First-principles data

We ran GGA-PBEsol on LiVRuSi [F-43m] and found that its longitudinal sound speed in the polycrystalline material is 7.169 km s⁻¹, its polycrystalline transverse sound velocity is 3.978 km s⁻¹ and its Debye temperature ΘD from the average sound velocity is 573.5 K.

When Al3SiCP2N [Cm] is calculated with MACE-MPA-0 (machine-learned potential), the longitudinal sound speed in the polycrystalline material is 8.100 km s⁻¹, the polycrystalline transverse sound velocity is 4.329 km s⁻¹ and the Debye temperature ΘD from the average sound velocity is 584.8 K.

When gadolinium dicarbide (GdC2) [C2/m, No. 12] is calculated with HSE, the longitudinal sound speed in the polycrystalline material is 5.009 km s⁻¹, the polycrystalline transverse sound velocity is 2.691 km s⁻¹ and the Debye temperature ΘD from the average sound velocity is 374.1 K.

We ran EAM (force field) on L12 TaCo3 [Pm-3m] and found that its longitudinal sound speed in the polycrystalline material is 5.265 km s⁻¹, its polycrystalline transverse sound velocity is 2.599 km s⁻¹ and its Debye temperature ΘD from the average sound velocity is 376.0 K.